Formula, Space group, System, Functional, Remark, Result, measured
BaSrBi5Sb, "P4/mmm, no. 123", -, MACE-MPA-0 (machine-learned potential), -, formation energy per atom -0.47 eV atom⁻¹, -
hcp Li, "P6_3/mmc, no. 194", "gallium at a substitutional site (Ga_Li), 1 in 36", SCAN, -, mean density of states in a window of roughly ±0.4 eV centred on EF 0.416 states/eV per atom, -
HfTiO4, P21212, "(010) surface, 10.1 Å film", rVV10, doubtful: it includes the strain energy of another functional's geometry, E_surf 1.51 J/m^2, -
LaYSc2O6, "Cm, no. 8", "(010) surface, 3.4 Å film", DFT-LDA, -, E_vac − E_VBM 5.46 eV, -
ScAlO3, "C2/m, no. 12", -, GGA-PBEsol, -, lattice parameter a 12.59 Å; lattice constant b 3.114 Å; cell parameter along the c axis 5.836 Å; volumetric mass density 3.559 g/cm3; average nearest-neighbor distance ⟨dNN⟩ 1.830 Å; β angle of the conventional unit cell 101.9 deg, "ScAlO3 (perovskite, Pnma): density = 4.28 g/cm³"
LiF, -, "neutral missing lithium atom (V_Li), 54-atom cell", GGA-PBEsol, -, "avg. 1NN radial relaxation around the defect (+ outward, − inward) 0.101 Å; maximum host-atom displacement 0.102 Å", -
Ni2AgIn, "P-6m2, no. 187", -, PET-OMat-S (machine-learned potential), -, atomic volume 16.6 Å³ per atom, -
CaAg, "Cmcm, no. 63", "(010) surface, 22.8 Å film", PET-MAD-S 1.6 (machine-learned potential), -, E_surf 0.55 J/m^2, -